Computed values

r²SCAN+rVV10//rev-vdW-DF2 predicts that the reaction CH3CHCHC* → CH2CHCHC* + H* on Mo(110) (remark: the same calculation in rev-vdW-DF2 missed its lab check) has an activation barrier from the adsorbed reactant of 0.51 eV. rev-vdW-DF2 predicts that the reaction Ru(chd)(CO)3* → Ru(CO)3* + chd* on Ru(0001) precovered with 3.8 NH per nm² (1.59 nm² cell, chd: 1,3-cyclohexadiene) (remark: this method missed its lab check on clean surfaces' barriers; the barrier may be too high, as the path starts above the reactants' lowest state; only an estimate, as no saddle converged) has an activation barrier from the adsorbed reactant of 2.35 eV and an energy of the transition state relative to the gas-phase reactant of -0.90 eV.